Formula; Space group; System; Method; Remark; Result
amorphous Ta2O5 with 4.7 OH per nm²; -; "reaction O-[C4H12NSi]* + MoO2Cl2 → O-MoO2Cl* + [C4H12NSi]Cl at a full inhibitor layer of bis(dimethylamino)dimethylsilane (bound by SiMe2(NMe2)2 + H* → SiC4H12N* + C2H7N; 3.1 per nm²), less one molecule per cell,, 1.27 nm² cell"; optB88-vdW//r2SCAN+rVV10; "not checked against measurements; one patch of a glass that a learned potential made; the slab has a lower form"; "transition-state energy (relative to the separated reactants) 0.89 eV; activation barrier (from the adsorbed state) 1.47 eV; reaction energy (from the separated reactants to the adsorbed products) -0.17 eV; reaction energy (from the separated reactants to the separated products) 0.04 eV"
Si(001)-2x1:H; -; reaction H* + H* → H2(g) (recombinative desorption) at facing atoms of two dimer rows (Si-H and Ge-H), 2.36 nm² surface cell; RPBE//r2SCAN+rVV10; "not checked against measurements; the path was followed in a higher electronic state"; "reaction energy (to the adsorbed products, before desorption) 1.84 eV; desorption energy of the gaseous product -0.04 eV"
Hf2Si; I4/mcm, #140; Si-on-Hf antisite (Si_Hf); r2SCAN + dilute-defect thermodynamics with r2SCAN vibrations; not checked against measurements; "log10 of the equilibrium concentration per lattice site at 400 °C (stoichiometric crystal) -19.5; log10 of the equilibrium concentration per lattice site at 400 °C (0.2 at.% excess Hf) -43.6; log10 of the equilibrium concentration per lattice site at 400 °C (0.2 at.% excess Si) -2.7"
Pca21-phase HfO2 with tin on 6.25% of its cation sites and charge-uncompensated vacancies on 1.56% of its O sites; -; fully relaxed Hf30Sn2O63 supercell, one special quasi-random structure; DFT-LDA; not checked against measurements; "Hill bulk modulus 218 GPa; Hill shear modulus 112 GPa"
Si(001)-2x1:H; -; "reaction SiH4(g) + H* → SiH3* + H2(g) (exchange with a surface group; the molecule's Si atom gives one of its own H atoms to the leaving group, and takes the surface's) at a surface Si atom, 2.36 nm² surface cell"; r2SCAN+rVV10; -; "length of the new Si-Si bond in the product 2.34 Å; length of the new Si-H bond in the product 1.49 Å"
reactant complex of the gas-phase reaction Hf(CH3O)3Cp + SiH3OH → Hf(OSiH3)(CH3O)2Cp + CH3OH; -; "singlet; second reactant: a molecular model of a lone silanol, in its smallest model; surface modeled: silica"; ωB97X-D3(BJ); -; "entropy at 298 K and 1 bar relative to the separated reactants -207.5 J/(mol K); O-Si distance (additional bond between the two reactants) 1.92 Å; O-Si Mayer bond order (additional bond between the two reactants) 0.54; total Hirshfeld charge on the first reactant's atoms 0.09 e"
TaN; P-6m2; WC-type structure, in compression along [10-10], other stresses relaxed; r²SCAN; -; "true compressive stress (at 12% compressive strain) 86.7 GPa; true compressive stress (at 14% compressive strain) 99.5 GPa; true compressive stress (at 16% compressive strain) 108.0 GPa; true compressive stress (at 16.6% compressive strain) 109.0 GPa; true compressive stress (at 18% compressive strain) 105.9 GPa; true compressive stress (at 20% compressive strain) -2.33 GPa"
gas-phase dissociative ionization e⁻ + OsMe3 → OsMe2⁺ + CH3 + 2 e⁻; -; -; r2SCAN-D4//ωB97X-D3(BJ); not checked against measurements; thermochemical threshold energy at 0 K 9.98 eV
*HCN → *CH + *N on the Al/Ir-terminated IrAl(110) facet; -; -; harmonic transition-state theory on rev-vdW-DF2; this method missed its lab check on barriers; "log10 of the forward rate constant in s⁻¹ (200 °C) -1.6; log10 of the forward rate constant in s⁻¹ (300 °C) 0.9; log10 of the forward rate constant in s⁻¹ (400 °C) 2.7; log10 of the backward rate constant in s⁻¹ (300 °C, per site at unit coverages) 3.8; log10 of the reaction probability per collision from the gas (300 °C) -5.3"
otherwise clean GaN(10-10); -; "reaction C2H5* → H* + C2H4(g) (β-hydride elimination; the group's β H atom goes to a surface Ga atom that is two bonds from its site) at two bonded surface atoms (Ga-C2H5 and N-H), 1.32 nm² cell"; transition-state theory on rev-vdW-DF2//r2SCAN+rVV10; "not checked against measurements; the products lie above the transition state"; "log10 of the rate constant of crossing the barrier in s⁻¹ (700 °C) 6.3; log10 of the rate constant of crossing the barrier in s⁻¹ (900 °C) 7.5; log10 of the rate constant of crossing the barrier in s⁻¹ (1100 °C) 8.3"
amorphous Si3N4 slab terminated by NH2 (4.3 nm⁻²) and NH (4.3 nm⁻²); -; "C atom (in C3H9Si; bonded to 3 H and Si; one of 3 alike) of reacted SiHMe3 (split into C3H9Si (on N) and H (on Si)), coverage 0.86 × 10¹⁴ cm⁻²"; HSE06 ΔSCF on r2SCAN+rVV10 geometries; "its lab check passed, but had no case like this; one small patch, and a learned potential made the glass; the surface is metastable, as it has a lower form; other products may be lower"; core-level C 1s binding energy (from the vacuum level of the adsorbate-free surface, calibrated to one measured line) 288.64 eV
polar Pca2₁ phase of ZrO2 with 3.12 cat.% La and 3.12 cat.% Nb; -; 0 GPa, Zr30LaNbO64 quasirandom supercell, single configuration, single domain, 1-axis on the long axis, 3-axis on the polarization vector as defined from cubic fluorite; r²SCAN; not checked against measurements; "elastic constant C11 323 GPa; elastic constant C22 376 GPa; elastic constant C33 365 GPa; elastic constant C23 125 GPa; elastic constant C13 94 GPa; elastic constant C12 125 GPa"
gaseous WPhCl5; -; name: pentachloro(phenyl)tungsten; binary-encounter-Bethe (BEB) theory on Hartree-Fock orbitals with an ωB97M-V threshold; "not checked against measurements; Hartree-Fock's electronic state may differ from DFT's"; "electron-impact ionization rate coefficient (Maxwellian electrons, kT = 2 eV) 7.2e-16 m³/s; electron-impact ionization rate coefficient (Maxwellian electrons, kT = 3 eV) 5.8e-15 m³/s; electron-impact ionization rate coefficient (Maxwellian electrons, kT = 5 eV) 3.9e-14 m³/s; electron-impact ionization rate coefficient (Maxwellian electrons, kT = 10 eV) 2.1e-13 m³/s"
β-Ga2O3; C2/m, #12; Sb atom occupying a Ga lattice site (Sb_Ga), 4i site, CN = 6 (O), mean d = 2.00 Å; DD-RSH-CAM; a further charge may be stable; "highest stable charge 2 e; lowest stable charge 0.00 e"
clean α-Al2O3(0001) surface; -; "N atom (bonded to H, N and C; donating an H bond to O) of intact adsorbed benzotriazole, coverage 0.73 × 10¹⁴ cm⁻²"; r2SCAN ΔSCF on r2SCAN+rVV10 geometries; not checked against measurements; "core-level N 1s binding-energy shift (relative to N bonded to H, C and N in gaseous benzotriazole) -1.05 eV; initial-state part of the N 1s shift (relative to N bonded to H, C and N in gaseous benzotriazole) 0.11 eV; final-state (screening) part of the N 1s shift (relative to N bonded to H, C and N in gaseous benzotriazole) -1.16 eV"
gas-phase reaction GaCl2(NHtBu) → GaCl2(NH2) + Me2C=CH2; -; -; r2SCAN-D4//PBE0-D3(BJ); not checked against measurements; activation enthalpy at 298 K (one step) 257.5 kJ/mol
V_O + 2 H near the a-HfO2/a-InGaZn4O7 interface; -; 1.0 Å into the a-HfO2 from interface 1; HISS; "one site in one model; one charge is only metastable; the passivant doesn't stay bonded at the defect; the defect moves or rebonds away from this site; its depth differs with its charge; the same calculation in HSE06 missed its lab check"; transition level above valence band of amorphous InGaZn4O7 (+4/0) 3.87 eV
amorphous InGaZnO_x (In/Ga/Zn molar ratio 2/1/2); -; "O atom (bonded to 3 In and 1 Zn; 3.64 Å from the defect) at an O vacancy (charge +2; the missing O was bonded to 3 In; nearest metals In at 2.2 Å, In at 2.9 Å, In at 3.0 Å, Zn at 3.1 Å and Ga at 3.6 Å)"; LAK on r2SCAN geometries; "such values missed their lab check; a learned potential made the glass"; quadrupole coupling C_Q of ¹⁷O -3.83 MHz
the reaction Ru(Cp)* + O* → Ru(cyclo[CCHCHCHCH])* + OH* on Ru(10-15); -; -; harmonic transition-state theory on optB88-vdW//rev-vdW-DF2; "the same calculation in rev-vdW-DF2 missed its lab check on barriers; the barrier may be far too high, as the path may not begin at the reactant's lowest pose"; "log10 of the forward rate constant in s⁻¹ (200 °C, per site at unit coverages) -2.9; log10 of the forward rate constant in s⁻¹ (300 °C, per site at unit coverages) -0.1; log10 of the forward rate constant in s⁻¹ (400 °C, per site at unit coverages) 1.9; log10 of the backward rate constant in s⁻¹ (300 °C, per site at unit coverages) 3.5"
LuPtGe; Pnma, #62; r2SCAN-optimized geometry with lattice parameters b < a < c; r2SCAN with spin–orbit coupling + Boltzmann transport with a constant mean free path; "the same calculation in r2SCAN missed its lab check; so anisotropic that a polycrystal's value can lie far from the mean"; "ordinary weak-field Hall coefficient at 295 K (negative if electron-like) (field along a) 3.27 ×10⁻¹⁰ m³/C; ordinary weak-field Hall coefficient at 295 K (negative if electron-like) (field along b) 1.63 ×10⁻¹⁰ m³/C; ordinary weak-field Hall coefficient at 295 K (negative if electron-like) (field along c) 2.26 ×10⁻¹⁰ m³/C; ordinary weak-field Hall coefficient at 295 K (negative if electron-like) (averaged over directions) 2.39 ×10⁻¹⁰ m³/C"
the gas-phase dissociative electron attachment e⁻ + SiH(NHMe) → Si(NHMe) + H⁻; -; -; B2GP-PLYP-D3(BJ)//ωB97X-D3(BJ); not checked against measurements; thermochemical threshold energy at 0 K 2.62 eV
H_S defect in a free-standing 2H-MoS2 monolayer; -; -; rev-vdW-DF2; -; most stable charge with Fermi level in mid gap 0.00 e
AlAs; F-43m, #216; shear plane (111), shear direction [11-2], remaining stresses zero; HSE06 on r2SCAN geometries; "the same calculation in r2SCAN missed its lab check; another distortion may set in much earlier"; ideal shear strength (estimated at r2SCAN's peak strain) 6.47 GPa
MoF6* → MoF5* + F* on the Si-terminated tetragonal MoSi2(112) surface; -; -; RPBE//rev-vdW-DF2; the saddle is mainly another motion than the bond's breaking; "activation barrier from the adsorbed reactant 0.40 eV; energy of the transition state relative to the gas-phase reactant -1.52 eV"